| formula | symmetry | case | theory | result |
|---|---|---|---|---|
| LaIrGe | P4/nmm, tetragonal | - | r2SCAN+rVV10 | DOS within ~0.4 eV of EF 0.636 states/eV per atom |
| IrRhPt10 | I4/mmm, tetragonal | (001) plane strained biaxially by +3% | HSE06 | DOS within ~0.4 eV of EF 1.096 states/eV per atom; strain energy per atom 17.44 meV/atom; average in-plane normal stress (+ tensile, − compressive) 5.183 GPa |